First-principles data

When ZrTiAu2Ge4 (space group P4mm) is calculated with DFT-r2SCAN, the Au-site Vzz is 7.79 ×10²¹ V/m², the gold electric field gradient (EFG) asymmetry parameter is 0.26, the absolute value of eQV_zz/h at the gold nucleus is 103 MHz and the maximum gold nuclear quadrupole resonance (NQR) frequency is 52.1 MHz.
We ran DFT-r2SCAN on Ca2Ir2Zn3 (space group C2/m) and found that its Ir-site Vzz is 23.3 ×10²¹ V/m² and its iridium electric field gradient (EFG) asymmetry parameter is 0.51.
We ran DFT-r2SCAN on Y2PtAu (space group Amm2, No. 38) and found that its Pt-site Vzz is -13.4 ×10²¹ V/m², its platinum electric field gradient (EFG) asymmetry parameter is 0.81, its Au-site Vzz is -17.0 ×10²¹ V/m², its gold electric field gradient (EFG) asymmetry parameter is 0.85, its absolute value of eQV_zz/h at the gold nucleus is 225 MHz and its maximum gold nuclear quadrupole resonance (NQR) frequency is 126 MHz.
We ran DFT-r2SCAN on CaPdPt3B (space group P6/mmm, No. 191) and found that its B-site Vzz is -0.47 ×10²¹ V/m² and its absolute value of eQV_zz/h at the boron nucleus is 0.463 MHz.
We ran r²SCAN+rVV10 on RbCdAuS2 (space group Pcca, No. 54) and found that its Au-site Vzz is -55.5 ×10²¹ V/m², its gold electric field gradient (EFG) asymmetry parameter is 0.28, its absolute value of eQV_zz/h at the gold nucleus is 734 MHz and its maximum gold nuclear quadrupole resonance (NQR) frequency is 372 MHz.
We ran r²SCAN+U on Cs2Cu2IrO6 (space group R-3m, No. 166) and found that its Ir-site Vzz is -17.6 ×10²¹ V/m², its iridium electric field gradient (EFG) asymmetry parameter is 0.00, its absolute value of eQV_zz/h at the iridium nucleus is 347 MHz and its maximum iridium nuclear quadrupole resonance (NQR) frequency is 174 MHz.
When YIrGa2 (space group Cmcm) is calculated with DFT-r2SCAN, the Ir-site Vzz is 11.6 ×10²¹ V/m², the iridium electric field gradient (EFG) asymmetry parameter is 0.68, the absolute value of eQV_zz/h at the iridium nucleus is 228 MHz and the maximum iridium nuclear quadrupole resonance (NQR) frequency is 123 MHz.
When Au2Zn2Sn (space group P4/mbm, No. 127) is calculated with DFT-r2SCAN, the Au-site Vzz is -14.5 ×10²¹ V/m², the gold electric field gradient (EFG) asymmetry parameter is 0.66, the absolute value of eQV_zz/h at the gold nucleus is 191 MHz and the maximum gold nuclear quadrupole resonance (NQR) frequency is 102 MHz.
When YCuAuGe2 (space group I-4m2, No. 119) is calculated with DFT-r2SCAN, the Au-site Vzz is -7.09 ×10²¹ V/m², the gold electric field gradient (EFG) asymmetry parameter is 0.00, the absolute value of eQV_zz/h at the gold nucleus is 93.8 MHz and the maximum gold nuclear quadrupole resonance (NQR) frequency is 46.9 MHz.
When YMg2Ir (space group Cmcm, No. 63) is calculated with DFT-r2SCAN, the Ir-site Vzz is 15.0 ×10²¹ V/m², the iridium electric field gradient (EFG) asymmetry parameter is 0.82, the absolute value of eQV_zz/h at the iridium nucleus is 296 MHz and the maximum iridium nuclear quadrupole resonance (NQR) frequency is 164 MHz.
When ScTiIr (space group Pnma, No. 62) is calculated with DFT-r2SCAN, the Ir-site Vzz is 28.8 ×10²¹ V/m², the iridium electric field gradient (EFG) asymmetry parameter is 0.36, the absolute value of eQV_zz/h at the iridium nucleus is 569 MHz and the maximum iridium nuclear quadrupole resonance (NQR) frequency is 290 MHz.
When TaNb5Ir2 (space group P-4m2, No. 115) is calculated with DFT-r2SCAN, the Ir-site Vzz is -2.05 ×10²¹ V/m² and the iridium electric field gradient (EFG) asymmetry parameter is 0.49.
When IrBe2 (space group Cmcm, No. 63) is calculated with DFT-r2SCAN, the Ir-site Vzz is 14.4 ×10²¹ V/m², the iridium electric field gradient (EFG) asymmetry parameter is 0.93, the absolute value of eQV_zz/h at the iridium nucleus is 284 MHz and the maximum iridium nuclear quadrupole resonance (NQR) frequency is 161 MHz.
When ErPt2 (space group Fd-3m, No. 227) is calculated with DFT-r2SCAN, the Pt-site Vzz is -25.0 ×10²¹ V/m² and the platinum electric field gradient (EFG) asymmetry parameter is 0.00.
We ran DFT-r2SCAN on CaAu3In2 (space group P6/mmm, No. 191) and found that its Au-site Vzz is 5.95 ×10²¹ V/m² and its gold electric field gradient (EFG) asymmetry parameter is 0.64.
When La3PtAl3Ge2 (space group P-62m) is calculated with DFT-r2SCAN, the Pt-site Vzz is -0.69 ×10²¹ V/m² and the platinum electric field gradient (EFG) asymmetry parameter is 0.00.
We ran DFT-r2SCAN on Ba4PtGa3 (space group Pmm2, No. 25) and found that its Pt-site Vzz is -16.1 ×10²¹ V/m² and its platinum electric field gradient (EFG) asymmetry parameter is 0.12.
We ran DFT-r2SCAN on BaAgAuF6 (space group C2, No. 5) and found that its Au-site Vzz is -14.1 ×10²¹ V/m², its gold electric field gradient (EFG) asymmetry parameter is 0.31, its absolute value of eQV_zz/h at the gold nucleus is 186 MHz and its maximum gold nuclear quadrupole resonance (NQR) frequency is 94.4 MHz.
When La3Au2Al4 (space group C2/m) is calculated with DFT-r2SCAN, the Au-site Vzz is -8.31 ×10²¹ V/m², the gold electric field gradient (EFG) asymmetry parameter is 0.98, the absolute value of eQV_zz/h at the gold nucleus is 110 MHz and the maximum gold nuclear quadrupole resonance (NQR) frequency is 63.1 MHz.
When HgPaSnI6 (space group P-31c, No. 163) is calculated with r²SCAN+rVV10, the Hg-site Vzz is -0.56 ×10²¹ V/m², the mercury electric field gradient (EFG) asymmetry parameter is 0.00, the absolute value of eQV_zz/h at the mercury nucleus is 5.25 MHz and the maximum mercury nuclear quadrupole resonance (NQR) frequency is 2.63 MHz.
When Mg5Au2Sn2 (space group Cmce, No. 64) is calculated with DFT-r2SCAN, the Au-site Vzz is -16.3 ×10²¹ V/m², the gold electric field gradient (EFG) asymmetry parameter is 0.35, the absolute value of eQV_zz/h at the gold nucleus is 215 MHz and the maximum gold nuclear quadrupole resonance (NQR) frequency is 110 MHz.
We ran DFT-r2SCAN on Ni3PtSi4 (space group P21/m, No. 11) and found that its Pt-site Vzz is 9.71 ×10²¹ V/m² and its platinum electric field gradient (EFG) asymmetry parameter is 0.32.
We ran DFT-r2SCAN on MgAu6Zn12 (space group R-3, No. 148) and found that its Au-site Vzz is 12.1 ×10²¹ V/m² and its gold electric field gradient (EFG) asymmetry parameter is 0.60.
When Lu2OsB6 (space group Pbam) is calculated with DFT-r2SCAN, the Os-site Vzz is 6.49 ×10²¹ V/m², the osmium electric field gradient (EFG) asymmetry parameter is 0.80, the absolute value of eQV_zz/h at the osmium nucleus is 135 MHz and the maximum osmium nuclear quadrupole resonance (NQR) frequency is 74.4 MHz.